Computed values

## heavily doped AlSb (F-43m) with 1.56% substitution of Sb by Te ([Te] = 2.7×10²⁰ cm⁻³), periodic array of neutral dopants, at the undoped r2SCAN+rVV10 lattice, no spin-orbit coupling
LAK on r2SCAN geometries results
remark: the same calculation in HSE06 missed its lab check
calculated E_g(doped) − E_g(undoped), taken between host-like band edges: -0.008 eV

## anatase TiO2 (I41/amd) with Zr on 6.25% of the Ti sites (1.8×10²¹ cm⁻³), periodic array of neutral dopants, at the undoped r2SCAN lattice, no spin-orbit coupling
TASK on r2SCAN geometries results
remark: the same calculation in HSE06 missed its lab check
calculated E_g(doped) − E_g(undoped), taken between host-like band edges: 0.058 eV

## Si3Ge (P-4m2) with Sn on 1.04% of the Si sites (3.8×10²⁰ cm⁻³), ordered alloy, periodic array of neutral dopants, site beside 2 Si and 2 Ge, at the undoped r2SCAN lattice, site symmetry mm2, no spin-orbit coupling
HSE06 on r2SCAN geometries results
remark: this method missed its lab check; another form is close in energy, and other methods may prefer it
calculated E_g(doped) − E_g(undoped), taken between host-like band edges: -0.022 eV

## Ti-doped β-Ga2O3 (C2/m, 1.67% of Ga sites substituted, 6.3×10²⁰ cm⁻³), periodic array of neutral dopants, site beside 6 O, at the undoped r2SCAN lattice, no spin-orbit coupling
TASK on r2SCAN geometries results
remark: the same calculation in HSE06 missed its lab check; other states lie between the host-like edges
calculated E_g(doped) − E_g(undoped), taken between host-like band edges: 0.058 eV

## In2O3 (cubic, Ia-3) with a substitutional Mo content of 4.8×10²⁰/cm³ (1.56% of In lattice sites), periodic array of neutral dopants, site beside 6 O, at the undoped r2SCAN lattice, site symmetry -3, no spin-orbit coupling
TASK on r2SCAN geometries results
remark: the same calculation in HSE06 missed its lab check; another form is close in energy, and other methods may prefer it; dopant states pin the Fermi level, so the carrier count is an estimate
calculated E_g(doped) − E_g(undoped), taken between host-like band edges: 0.074 eV

## R3m-phase InGaZnO4 doped on the Zn site at Ge/(Ge + Zn) = 11.1 at.% (1.4×10²¹ Ge atoms/cm³), crystal with Ga and Zn in separate layers, periodic array of neutral dopants, at the undoped r2SCAN lattice, site symmetry m, no spin-orbit coupling
TASK on r2SCAN geometries results
remark: the same calculation in HSE06 missed its lab check
calculated E_g(doped) − E_g(undoped), taken between host-like band edges: -0.090 eV

## hexagonal MoSe2 (2H, P63/mmc) with 6.25% O occupancy of the Se site (2.0×10²¹ O atoms/cm³), bulk layered crystal, periodic array of neutral dopants, at the undoped r2SCAN+rVV10 lattice, no spin-orbit coupling
TASK on r2SCAN+rVV10 geometries results
remark: the same calculation in HSE06 missed its lab check; other states lie between the host-like edges
calculated E_g(doped) − E_g(undoped), taken between host-like band edges: -0.072 eV

## In2O3 (cubic, Ia-3) with a substitutional Sb content of 4.8×10²⁰/cm³ (1.56% of In lattice sites), periodic array of neutral dopants, site beside 6 O, at the undoped r2SCAN lattice, no spin-orbit coupling
LAK on r2SCAN geometries results
remark: the same calculation in HSE06 missed its lab check
calculated E_g(doped) − E_g(undoped), taken between host-like band edges: -0.092 eV

## R3m-phase InGaZnO4 doped on the Ga site at Re/(Re + Ga) = 11.1 at.% (1.4×10²¹ Re atoms/cm³), crystal with Ga and Zn in separate layers, periodic array of neutral dopants, at the undoped r2SCAN lattice, site symmetry m, no spin-orbit coupling
TASK on r2SCAN geometries results
remark: not checked against measurements; another form is close in energy, and other methods may prefer it; other states lie between the host-like edges
calculated E_g(doped) − E_g(undoped), taken between host-like band edges: 0.161 eV

## 2H-MoSe2 (P63/mmc) with Te on 2.08% of the Se sites (6.7×10²⁰ cm⁻³), bulk layered crystal, periodic array of neutral dopants, at the undoped r2SCAN+rVV10 lattice, no spin-orbit coupling
LAK on r2SCAN+rVV10 geometries results
remark: the same calculation in HSE06 missed its lab check
calculated E_g(doped) − E_g(undoped), taken between host-like band edges: -0.017 eV